First-principles data

| Crystal | Space group | System | Method | Remark | Result |
|---|---|---|---|---|---|
| ordered Cd$_{0.5}$Zn$_{0.5}$S | P3m1, no. 156 | (0001) plane strained biaxially by +2% | DFT-LDA | - | calculated minimum vertical band gap 1.159 eV |
| tetrafluoromethane | C2/c, no. 15 | at p = 8 GPa | HISS | - | calculated minimum vertical band gap 14.71 eV |
| NaFeAlH$_{6}$ | P312, no. 149 | +1.5% (0001) biaxial strain, out-of-plane dimension fixed | B3LYP | - | calculated minimum vertical band gap 3.460 eV |
| MgZrS2 | P63/mmc | - | vdW-DF2 | - | calculated minimum vertical band gap 0.975 eV |
| C$_{28}$H$_{30}$O$_{2}$S$_{2}$ | P$\bar{1}$, no. 2 | - | DD-r²SCANH | - | calculated minimum vertical band gap 2.854 eV |
| Ga$_{2}$CS | I$\bar{4}$2d, no. 122 | - | DFT-LDA | - | calculated minimum vertical band gap 1.655 eV |
| ordered Cd$_{0.2}$Mg$_{0.2}$Zn$_{0.6}$O | P1, no. 1 | -2.4% axial strain in the [010] direction | HSE | - | calculated minimum vertical band gap 2.402 eV; ΔE vs. the undeformed cell 2.502 meV per atom; uniaxial stress (+ tensile, − compressive) -2.416 GPa |
| LaKF$_{4}$ | P4/mmm, no. 123 | in the LaAgF$_{4}$ lattice | DD-r²SCANH | - | calculated minimum vertical band gap 12.48 eV |
| YScCu$_{2}$O$_{4}$ | P$\bar{3}$m1, no. 164 | (0001) plane strained biaxially by -1.2% | B3PW91 | - | calculated minimum vertical band gap 4.230 eV |
| LiHg$_{2}$InSe$_{2}$S$_{2}$ | P$\bar{4}$, no. 81 | (001) plane strained biaxially by -1% | HSE | - | calculated minimum vertical band gap 1.519 eV |
| Sn2Cd3S3Se2 | R3m | - | HSE | - | calculated minimum vertical band gap 1.350 eV |
| C$_{14}$H$_{12}$N$_{2}$O$_{4}$ | P$\bar{1}$, no. 2 | at p = 1.5 GPa | sX-LDA | doubtful: the cell's symmetry or starting geometry may have kept it from a lower structure | calculated minimum vertical band gap 3.176 eV; direction-averaged hole mass m$_{h}$ (harmonic mean) 2.320 m0 |